{"compound": "praseodymium-doped HfO2 in the polar Pca2_1 phase, Pr on 6.25% of cation sites with compensating V_O on 1.56% of O sites", "system": "stress-free, one quasi-random Hf30Pr2O63 cell, single domain, axis 1 the long one and 3 along the polarization as counted from fluorite", "method": "r2SCAN+rVV10", "remark": "not checked against measurements", "piezoelectric strain coefficient d33 [pm/V]": -2.5, "piezoelectric strain coefficient d31 [pm/V]": -2.6, "piezoelectric strain coefficient d32 [pm/V]": -2.2, "piezoelectric strain coefficient d15 [pm/V]": -3.1, "piezoelectric strain coefficient d24 [pm/V]": 6.5, "effective thin-film piezoelectric constant d33,f, clamped in plane, along c [pm/V]": -4.03}
{"compound": "amorphous form of InGaZnO4", "system": "Zn atom (bonded to 4 O; 3.89 Å from the defect) at an O vacancy holding one H (charge +1; as H on metal; the missing O was bonded to 2 In, 1 Ga and 1 Zn; nearest metals Ga at 2.0 Å, In at 2.3 Å, Zn at 2.3 Å, In at 2.4 Å and Zn at 3.3 Å)", "method": "HSE06 on r2SCAN geometries", "remark": "such values missed their lab check; a learned potential made the glass; the sign means little, as η is near 1", "⁶⁷Zn quadrupolar coupling constant C_Q [MHz]": -22.8}
{"compound": "antipolar orthorhombic (Pbca) Hf0.5Zr0.5O2 doped with 6.25 cat.% La, charge-compensated by oxygen vacancies on 1.56% of the O sites", "system": "clamped to the polar phase's (001) plane at -3% biaxial strain, in its own lowest orientation, one quasi-random Hf15Zr15La2O63 cell", "method": "PBEsol", "remark": "not checked against measurements", "computed bandgap energy (counting any defect levels) [eV]": 3.62}
{"compound": "amorphous 2:1:2 indium-gallium-zinc oxide", "system": "H atom (neighbours Ga at 1.68 Å (which has 4 O), Zn at 1.88 Å (3 O), In at 2.42 Å (5 O); nearest O at 2.77 and 2.79 Å) at an O vacancy holding one H (charge -1; as H on metal; the missing O was bonded to 1 In, 1 Ga and 1 Zn; nearest metals Ga at 1.9 Å, Zn at 1.9 Å, In at 2.2 Å, In at 3.5 Å and Ga at 3.5 Å)", "method": "r2SCAN", "remark": "such values missed their lab check, which had only other elements; a learned potential made the glass; it may ionize in a larger cell; metals trap two of the electrons, and in HSE06 such forms are almost never as stable as charge +1", "C_Q(²H) [MHz]": 0.056, "η_Q": 0.46}
{"compound": "dissociative electron capture by gaseous PCl2 to give PCl⁻ and atomic chlorine", "method": "CCSD(T)//ωB97X-D3(BJ)", "remark": "not checked against measurements", "reaction threshold energy from thermochemistry at 0 K [eV]": 2.09}
{"compound": "interstitial Y in amorphous SiO2", "system": "charge +3, Fermi level at mid-gap, mean over cells' lowest sites", "method": "r2SCAN+rVV10 on r2SCAN geometries", "remark": "not checked against measurements; a learned potential made the glass", "formation energy with μ_Y = E(bulk Y) [eV]": 0.39, "solution energy referenced to the isolated Y atom [eV]": -3.95}
{"compound": "vanadium aluminum carbide MAX phase", "system": "r2SCAN structure", "method": "PBEsol", "ρ₀λ product along a (constant mean free path approximation) [×10⁻¹⁶ Ω m²]": 9.16, "resistivity–mean free path product for transport along c, constant-λ approximation [×10⁻¹⁶ Ω m²]": 31.0, "product of bulk resistivity and electron mean free path ρ_0λ (constant λ, conductivity averaged over directions) [×10⁻¹⁶ Ω m²]": 12.0}
{"compound": "zinc-blende-type GaN alloyed with Mg and Ta at cation fractions of 33.3% and 16.7%, respectively", "system": "stress-free, one quasi-random Ga24Mg16Ta8N48 cell", "method": "r2SCAN+rVV10", "cell volume normalized per cation site [Å3]": 24.63}
{"compound": "Mo cluster of 3 atoms on β-Si3N4(10-10) carrying 4.5 NH2/nm² and 4.5 NH/nm²", "system": "lowest form found, unreacted with the surface", "method": "r2SCAN+rVV10", "remark": "this method missed its lab check; may include a change of the surface itself; rests on an intact structure that is metastable against reacting with the surface", "energy gain per atom on clustering of isolated adatoms (positive if clustering is favourable) [eV]": 1.68, "energy cost of splitting off one atom as an isolated adatom [eV]": 2.17, "energy per atom relative to the bulk metal [eV]": 3.58, "E_b/n relative to isolated gas-phase atoms (positive = bound) [eV]": 2.41}
{"compound": "first intermediate in the aqueous cleavage of the Si-O bond of SiH3-OH by HF", "system": "3 further explicit waters, etchant at 1 mol/L, associative path; at this point: adduct", "method": "B3LYP-D4/C-PCM", "r(Si–O_leaving) [Å]": 1.871, "Si–F bond distance (new bond) [Å]": 1.770, "angle between the newly formed bond and the leaving-group bond [deg]": 177}
{"compound": "the aqueous equilibrium [Fe(H2O)6]³⁺ + SO3²⁻ ⇌ [Fe(SO3)(H2O)5]⁺ + H2O", "system": "ligand, in any protonation state: sulfite", "method": "LC-ωPBE-D3(BJ)/SMD//B3LYP-D4 with no outer waters", "remark": "the same calculation in ωB97M-V/SMD missed its lab check; the method's mean absolute error on like measurements is 8.8 log units", "binding constant expressed as log10 K at 25 °C": 29.5}
{"compound": "Σ5 (430)/(100)[001] asymmetric tilt grain boundary in fcc Al", "method": "PBEsol + Landauer transport", "remark": "the same calculation in r2SCAN missed its lab check", "specific resistance [fΩ m²]": 0.374, "average probability that an electron coming from the (430) grain is reflected [%]": 34.4, "average probability that an electron coming from the (100) grain is reflected [%]": 37.5, "conductance per area from the Landauer formula [×10¹⁵ S/m²]": 0.9600}
{"compound": "Ge–Si oxidation reaction between HO2⁻ and the GeHF2–SiH3 molecular cluster model of SiGe in aqueous solution", "system": "3 further explicit waters, etchant at 1 mol/L, multistep oxidation", "method": "ωB97M-V/C-PCM//B3LYP-D4", "remark": "this method missed its lab check; the change with temperature is unreliable; ωB97M-V's barriers for Ge and SiGe are far above those from measured etch rates", "log10 of the Eyring rate constant per bond (s⁻¹) at 80 °C and 1 M etchant": 4.3}
{"compound": "single Ru atom adsorbed on Co(0001) with 1/4 of the top-layer Co atoms replaced by Ru", "method": "r2SCAN+rVV10", "remark": "this method missed its lab check on metal adatoms; the added element's arrangement is assumed", "adatom adsorption energy E_ads (gas-phase atom as zero, negative if bound) [eV]": -5.075}
{"compound": "amorphous form of In2O3", "system": "In atom (bonded to 6 O at 2.05 to 2.34 Å), defect-free, quenched sample 3", "method": "r2SCAN with semicore states", "remark": "such values missed their lab check, which had only other elements; a learned potential made the glass", "¹¹⁵In quadrupole coupling C_Q (eQV_zz/h) [MHz]": 233}
{"compound": "amorphous 2:1:1 indium-gallium-zinc oxide", "system": "Ga atom (bonded to 4 O at 1.82 to 1.94 Å), defect-free, quenched sample 2", "method": "LAK on r2SCAN geometries", "remark": "such values missed their lab check; a learned potential made the glass", "⁷¹Ga NMR quadrupolar coupling parameter C_Q [MHz]": 18.7}
{"compound": "Co/GaAs(110) (single adatom, bare surface)", "system": "including any reaction with the surface", "method": "PBEsol", "remark": "the same calculation in r2SCAN+rVV10 missed its lab check; it reacts with the surface, and a lower structure may well be missing", "−E_ads, relative to the free atom (positive for stable adsorption) [eV]": 4.06}
{"compound": "bare W(110)", "system": "reaction [C2H5O]* + Ru(EtCp)2 → EtCp* + [C2H5O]Ru(EtCp) (Ru(EtCp)2 = bis(ethylcyclopentadienyl)ruthenium) at a full inhibitor layer of ethanol (bound by EtOH → C2H5O* + ½ H2; 6.7 per nm²), 1.48 nm² cell, gas at 10 Pa", "method": "transition-state theory on optB88-vdW//r2SCAN+rVV10", "remark": "not checked against measurements; an inhibitor lifts off the surface, over an unknown barrier; from a constrained structure, not a true saddle; the final products' energy is unknown; with estimated vibrations", "log₁₀ of the net reaction rate per surface site (s⁻¹) at 150 °C, side reactions ignored": -53.1, "log₁₀ of the net reaction rate per surface site (s⁻¹) at 250 °C, side reactions ignored": -43.3, "log₁₀ of the net reaction rate per surface site (s⁻¹) at 350 °C, side reactions ignored": -36.6}
{"compound": "yttrium germanide Y3Ge4", "space_group": "#63", "system": "axes a < b < c", "method": "r2SCAN", "a-axis lattice constant [Å]": 4.078, "b [Å]": 10.669, "c lattice constant [Å]": 14.259}
{"compound": "MoCl2* → MoCl* + Cl* on Mo(321)", "method": "r2SCAN+rVV10//rev-vdW-DF2", "remark": "this method puts whole depositions too far uphill", "ΔE_r (each adsorbed species calculated separately) [eV]": -0.43}
{"compound": "dissociation of adsorbed Rh(CH2CHCH2)(CO)2 into adsorbed Rh(CH2CHCH)(CO)2 and H on the Al/Rh-terminated RhAl(110) surface", "method": "harmonic transition-state theory on optB88-vdW//rev-vdW-DF2", "remark": "the same calculation in rev-vdW-DF2 missed its lab check on barriers", "log10(k_1/s⁻¹), forward step, T = 200 °C": 2.1, "log10(k_1/s⁻¹), forward step, T = 300 °C": 4.1, "log10(k_1/s⁻¹), forward step, T = 400 °C": 5.4, "log10 of the backward rate constant in site⁻¹ s⁻¹ at 300 °C and unit coverages": 4.0, "common logarithm of the reaction probability per molecule striking the surface from the gas at 300 °C": 0.0}
{"compound": "Ru(CH2CHCHCH)* → Ru* + CH2CHCHCH* on the Ru(0001) surface", "method": "rev-vdW-DF2", "remark": "this method puts whole depositions too far uphill", "ΔE_r (each adsorbed species calculated separately) [eV]": -0.21}
{"compound": "diamond cubic silicon", "system": "point defect Pt_{i}, neutral", "method": "HSE06", "remark": "from a small supercell, whose images affect the defect strongly", "d(Pt–Si) for the 6 closest Si atoms [Å]": 2.40}
{"compound": "near-interface oxygen vacancy in a-HfO2/a-InGaZnO4", "system": "4.3 Å into the amorphous HfO2 from interface 1, at a site bonded to 3 Hf, Fermi level at the VBM of amorphous InGaZnO4, against O2 molecules", "method": "HSE06", "remark": "one site in one model; a nearby site is lower; a lower state of another sort isn't counted; includes a wider rearrangement of the stack; a lower structure may be missing; not checked against measurements", "E_form(q = +2) [eV]": -2.25}